Calculated properties

With LDA, we obtain for the perovskite polymorph of LaYO$_{3}$ (fully relaxed Pnma, axes a$_{pc}$ ≤ b$_{pc}$ ≤ c$_{pc}$, single-domain response at 0 K and constant strain) a static κ along the a axis of 29.5, a total (electronic + ionic) dielectric constant along b of 29.5 and a static permittivity parallel to the c axis of 56.2. With LAK on r2SCAN geometries, we obtain for an O atom (bonded to 4 In; 3.82 Å from the defect) at interstitial H (charge -1; as a hydroxyl; nearest metals Zn at 2.3 Å, Zn at 2.6 Å, Zn at 2.6 Å, In at 2.7 Å and Ga at 3.0 Å) in amorphous In-Ga-Zn-O (In:Ga:Zn = 5:1:3) (remark: such values missed their lab check; a learned potential made the glass; it may ionize in a larger cell; metals trap two of the electrons, and in HSE06 such forms are almost never as stable as charge +1) a NQCC C_Q for ¹⁷O of -2.05 MHz. With r2SCAN+rVV10, we obtain for a substrate-free ZrO$_{2}$ film with a thickness of 5 cation layers, cut parallel to the (111) plane of the polar Pca21 crystal (polar axis [001], (1×2) surface cell of 92 Å² with 3 × (OH⁻ adsorbed on the P+ surface, H⁺ on the P− surface)) (remark: not checked against measurements) a mean bond length in cation plane 1 from the P+ surface of 2.132 Å, a mean bond length in cation plane 2 from the P+ surface of 2.168 Å, a mean bond length in cation plane 3 from the P+ surface of 2.150 Å, a mean bond length in cation plane 4 from the P+ surface of 2.147 Å and a mean bond length in cation plane 5 from the P+ surface of 2.126 Å. Calculations on the rhodium interstitial in 4H-carborundum (P6$_{3}$mc, #186) (most favourable atomic arrangement for each defect charge) with r²SCAN (remark: not checked against measurements) yield an algebraically smallest eigenvalue of P$_{ij}$, the elastic dipole tensor, in the -1 charge state with E$_{F}$ at the valence-band edge (positive if the crystal expands) of 23.1 eV, an intermediate principal value of the force dipole tensor (elastic dipole, positive for dilation of the crystal) in the -1 charge state, E$_{F}$ at the valence band top of 23.1 eV and a largest eigenvalue of the defect force-dipole tensor at charge -1, with the Fermi level at the valence band edge (positive when the defect expands the lattice) of 27.8 eV. Calculations on an isolated pair of neutral Fe and Pt atoms (lowest electronic state found, spin-unrestricted) with scalar-relativistic r2SCAN yield a N$_{α}$ − N$_{β}$ at R = 0.8 Å of 2, a N$_{α}$ − N$_{β}$ at R = 0.9 Å of 2, a N$_{α}$ − N$_{β}$ at R = 1 Å of 2, a N$_{α}$ − N$_{β}$ at R = 1.1 Å of 2, a N$_{α}$ − N$_{β}$ at R = 1.2 Å of 2 and a N$_{α}$ − N$_{β}$ at R = 1.3 Å of 2. With B2GP-PLYP-D3(BJ)//ωB97X-D3(BJ), we obtain for the gas-phase dissociative electron attachment e⁻ + guan → (CH3)2CHNC(N(CH3)2)NC(CH3)2 + H⁻ (parent molecule: the neutral radical of the N,N'-diisopropyl-2-dimethylamidoguanidinato ligand) (remark: not checked against measurements) a minimum energy thermochemically required for the reaction at 0 K of 0.43 eV. With r2SCAN+rVV10, we obtain for the reaction Ni* + 2 Cl* + 2 Hhfac(g) → Ni vacancy + Ni(hfac)2(g) + 2 HCl(g) at a top Ni atom (originally bonded to 5 Cl) on (10$\bar{1}$4)-oriented NiCl$_{2}$ surface (periodic surface cell, 1.44 nm² in area) (remark: this method missed its lab check on which materials etch; a structure isn't fully relaxed; another spin state is close in energy) an overall reaction energy per removed atom of 2.49 eV. With PBEsol ΔSCF on r2SCAN+rVV10 geometries, we obtain for a surface Al atom (bonded to 3 O, and to Se of the adsorbate; 0.6 Å above the adsorbate-free surface's top heavy atom) beside reacted H2Se (split into HSe (on Al) and H (on O)) on bare α-Al2O3(0001) (coverage 0.73 per nm²) (remark: its lab check passed, but had no case like this; its calibration, in a metal, may not carry over; other products may be lower) an Al 2p3/2 BE (vs. E$_{vac}$ of the adsorbate-free surface, one-point calibration to experiment) of 78.26 eV. Calculations on the reaction Si-H* + Hf(NEtMe)4 → Si-Hf(NEtMe)3* + HNEtMe (ligand exchange on a hydrogen-ended surface) on Si(111) whose outermost Si atoms each hold one H (slab model with a 1.15 nm² lateral cell) with r2SCAN+rVV10 (remark: not checked against measurements) yield an adsorption energy of the reactant before it reacts (negative values mean binding) of -0.69 eV, a ΔE$_{rxn}$ from the separated reactants to the separated products of 0.07 eV, an E$_{rxn}$ at the most stable site found (separated products vs. separated reactants) of -0.24 eV, a ΔE$_{rxn}$ from the separated reactants to the adsorbed products, prior to desorption of -0.27 eV and an E$_{des}$ (product) of 0.34 eV. With r2SCAN-D4//ωB97X-D3(BJ), we obtain for the gas-phase reaction MoOCl4 + cyclo[OSiH2OSiH2OSiH2OSiH2] → MoO(OSiH2OSiH2OSiH2OSiH2Cl)Cl3 (second reactant: a molecular model of a siloxane ring of four Si; surface modeled: silica) (remark: not checked against measurements; the new group bends back onto the metal, which a surface may not allow) a H(products) − H(reactants) at 298 K of -26.3 kJ mol⁻¹. Calculations on the reaction Si-O + H2O → Si-OH + H-O of one molecule with one Si-O bond in amorphous Al$_{2}$SiO$_{5}$ network (minimum over the sampled bonds of this type) with PBE0-D3(BJ) on r2SCAN+rVV10 geometries (remark: barely checked against measurements; a learned potential made the glass; probably about 0.2 eV too low, to judge by coupled cluster on molecules; the search is unsure in glasses with a metal; the attacked bond doesn't fully break) yield a TS energy (relative to the isolated molecule and bare glass) of -0.33 eV. Calculations on the gas-phase ion-pair formation e⁻ + BH(OH2) → BH⁻ + H2O⁺ + e⁻ with PBE0-D3(BJ)//ωB97X-D3(BJ) (remark: not checked against measurements; a structure keeps a stray imaginary mode; the neutral has a lower form) yield a minimum energy thermochemically required for the reaction at 0 K of 12.50 eV. Calculations on a Cl atom (in CH3Cl3Ta; bonded to Ta; accepting an H bond from O; one of 3 alike) of the adsorbed product of the step O-TaCl4* + AlMe3 → O-TaMeCl3* + AlMe2Cl (earlier: TaCl5 binds at O-H and loses Cl as HCl) on α-cristobalite SiO2(101) with 4.9 single silanols per nm² (coverage 0.61 per nm²) with r2SCAN+rVV10 (remark: the product may have lower forms) yield an interatomic distance between bonded Cl and Ta atoms of 2.36 Å, a d(H···A) of the H-bond accepted from O of 2.29 Å and a z coordinate relative to the highest non-hydrogen atom of the slab without adsorbate of 1.2 Å. Calculations on gallium-doped tetragonal Hf$_{0.5}$Zr$_{0.5}$O$_{2}$ (space group P42/nmc) with Ga on 6.25% of its cation sites and compensating vacancies on 1.56% of its O sites (epitaxially strained to the (111) plane of the polar phase at -3% biaxial strain, in its own lowest-energy orientation, single Hf$_{15}$Zr$_{15}$Ga$_{2}$O$_{63}$ SQS) with r²SCAN (remark: the same calculation in r2SCAN+rVV10 missed its lab check; the tetragonal cell is distorted, and is tetragonal only on average) yield an energy relative to the antipolar Pbca film of -47.0 meV per formula unit. Calculations on copper interstitial in amorphous LaAlO$_{3}$ (defect charge +2, energetically preferred site of each cell, arithmetic mean over cells) with r²SCAN (remark: this method missed its lab check; a learned potential made the glass) yield a shortest interatomic distance from Cu of 1.92 Å. Calculations on the surface reaction CHCH$_{2}$OH(ads) + O(ads) → CCH$_{2}$OH(ads) + OH(ads) on Ru(0001) with optB88-vdW//rev-vdW-DF2 (remark: not checked against measurements) yield a surface reaction energy ΔE, each adsorbate in its own cell of 0.25 eV. Calculations on trimethoxy(propyl)silane adsorbed on amorphous MoO3 with 4.1 OH per nm² (a model of molybdenum's native oxide) (1.46 nm² cell) with rev-vdW-DF2//r2SCAN+rVV10 (remark: not checked against measurements; one patch of a glass that a learned potential made) yield an adsorption energy of the intact molecule, negative when bound of -0.98 eV. Calculations on the aqueous cleavage of the Si-C bond of SiF3-CH3 (a cluster model of a low-k organosilicate) by F⁻ (1 further explicit water, etchant at 1 mol/L, associative path) with ωB97M-V/SMD//B3LYP-D4 (remark: this method missed its lab check; the vibrations don't confirm a saddle; with so few waters the separated reactants lie too high, so the etchant seems too reactive) yield a Gibbs energy of the Si–O bond-forming transition state (TS2) at 25 °C measured from the reactants at infinite separation of -12.4 kJ mol⁻¹. With ωB97M(2)//PBE0-D3(BJ), we obtain for the gas-phase reaction Ge2H6 → GeH(GeH3) + H2 (remark: not checked against measurements) a molar enthalpy of reaction, Δ_rH_m, at 298 K of 163.3 kJ mol⁻¹. With scalar-relativistic r2SCAN, we obtain for a pair of neutral Si and Ti atoms in vacuum (lowest electronic state found, interaction energy divided by the bare nuclear Coulomb repulsion) (remark: not checked against measurements; r2SCAN's free Ti atom has a configuration that isn't the lowest in CCSD(T)) a screening function at r = 1.4 Å of 0.00332, a screening function at r = 1.5 Å of 0.00207, a screening function at r = 1.6 Å of 0.00112, a screening function at r = 1.8 Å of -9.53e-05 and a screening function at r = 2 Å of -0.000683. With B3LYP-D4/C-PCM with no outer waters, we obtain for aqueous [Cr(OH)3(H2O)3] (octahedral, quartet) an O-H bond distance (most positive H) of 0.972 Å, a ZPE of 294.0 kJ mol⁻¹ and a number of atoms coordinated to Cr of 6. Calculations on an adlayer of dmbd on Ru/Si-terminated CsCl-type RuSi(110) (0.97 nm² cell, dmbd: 2,3-dimethylbutadiene) with optB88-vdW//rev-vdW-DF2 (remark: not checked against measurements; a forced packing, past saturation) yield an average chemisorption or physisorption energy per adsorbate at 4.1 per nm², negative if bound of -0.26 eV. With LDA on r2SCAN geometries, we obtain for slip by 1/2[1$\bar{1}$0] on the (111) plane in iridium (Fm$\bar{3}$m, #225) (remark: not checked against measurements) an unstable stacking fault energy γ$_{usf}$ with in-plane relaxation also allowed of 740 mJ/m². Calculations on anatase TiO$_{2}$ co-doped with 1 Ga substituting for Ti and 1 interstitial Li per 8 formula units (lowest-energy configuration found, zero stress, space group P222, axes of the ideal anatase cell with a ≤ b) with GGA-PBEsol (remark: the same calculation in PBEsol on the r2SCAN+rVV10 structure missed its lab check) yield a high-frequency dielectric constant along a of 6.44, an ε$_{∞}$ (E ∥ b) of 6.44 and a high-frequency relative permittivity parallel to the c axis of 5.88. With rev-vdW-DF2//r2SCAN+rVV10, we obtain for the etch step (*N)2(*NH)Si(CH3) + HF(g) + H2O(g) → (*N)2(*NH)SiF + CH4(g) + H2O(g) (HF replacing CH3, with H2O as the proton's relay) on β-Si3N4(0001) with 6.0 NH2 and 6.0 NH per nm² (1.50 nm² cell) (remark: r2SCAN+rVV10 missed its lab check on barriers) an activation barrier relative to the adsorbed reactants of 1.90 eV, a ΔE$_{TS}$ vs. isolated reactants of 0.67 eV and a ΔE‡_rev (from an intermediate) of 2.88 eV. With G0W0 from r2SCAN + r2SCAN relaxation energies, we obtain for Au on Ti's site in anatase TiO2 (I41/amd) (remark: spin-orbit coupling matters here, and is left out; less sure for a partly filled d or f shell; a charge may not be stable; the host's gap is unsure; not converged with the cell's size; not checked against measurements) a (+1/0) charge transition level above the VBM of 1.86 eV and a (0/-1) charge transition level above the VBM of 1.69 eV. Calculations on copper (Fm$\bar{3}$m, #225) (uniaxial strain ε$_{zz}$, z ⊥ (100), ε$_{xx}$ = ε$_{yy}$ = ε$_{xy}$ = 0) with GGA-PBEsol (remark: past the first instability in r2SCAN) yield a true stress σ at a tensile strain of 36% of 28.1 GPa, a true stress σ at a tensile strain of 39% of 27.8 GPa and a true stress σ at a tensile strain of 42% of 27.2 GPa. With LAK on r2SCAN geometries, we obtain for a Ga atom (neighbours O at 1.80, 1.85 and 1.86 Å; nearest metal In at 2.95 Å; 1.65 Å from the defect) with the most spin in its sphere at an O vacancy (charge +1; the missing O was bonded to 2 In and 1 Ga; nearest metals Ga at 1.7 Å, In at 1.9 Å, In at 2.7 Å, Ga at 3.1 Å and Ga at 3.2 Å) in amorphous ternary oxide containing indium and gallium in a mole ratio of 1 to 1 (remark: a learned potential made the glass; this form is never the stable one in HSE06) a l = 0 component of the spin population in the atom's PAW augmentation sphere of 0.071 electrons, a p component of the local spin magnetization in the PAW sphere of 0.094 electrons and a net spin of d character in the atom's projector augmented-wave sphere of 0.010 electrons. With PBE0-D3(BJ)//ωB97X-D3(BJ), we obtain for the gas-phase ion-pair formation e⁻ + tBuNH2 → (CH3)2CNH2⁺ + CH3⁻ + e⁻ (parent molecule: tert-butylamine) (remark: not checked against measurements) a minimum energy thermochemically required for the reaction at 0 K of 8.65 eV. Calculations on a Zn atom (bonded to 5 O; 2.51 Å from the defect) at interstitial H (charge +1; as a hydroxyl; nearest metals Ga at 2.4 Å, Zn at 2.5 Å, Zn at 2.7 Å, Zn at 2.8 Å and Ga at 3.0 Å) in amorphous form of InGaZnO$_{4}$ with r²SCAN (remark: such values missed their lab check; a learned potential made the glass) yield a zinc-67 quadrupolar coupling C_Q of 27.9 MHz and an electric field gradient asymmetry parameter of 0.41. Calculations on Ti-alloyed polar Pca2₁ Hf$_{0.5}$Zr$_{0.5}$O$_{2}$ with Ti on 6.25% of cation sites (epitaxially strained to the (111) plane of the polar phase at -3% biaxial strain, in its own lowest-energy orientation, single Hf$_{15}$Zr$_{15}$Ti$_{2}$O$_{64}$ SQS) with LDA (remark: not checked against measurements) yield a shortest pseudocubic lattice parameter of 4.933 Å, an intermediate pseudocubic lattice parameter of 4.943 Å and a largest of the three pseudocubic cell lengths of 5.117 Å. Calculations on Si-Si cleavage by HF$_{2}$⁻(aq) in SiGe modeled as the SiH(GeH$_{3}$)(SiH$_{3}$)-SiH$_{3}$ cluster (explicit solvation by 3 further H2O, 1 mol dm⁻³ etchant, direct mechanism involving no adduct, as an alternative to the lowest route found) with PBE0-D3(BJ)/SMD//B3LYP-D4 (remark: this method missed its lab check) yield a Gibbs energy of activation at 25 °C taken as the largest increase from the reactants or any preceding minimum of 143.8 kJ mol⁻¹.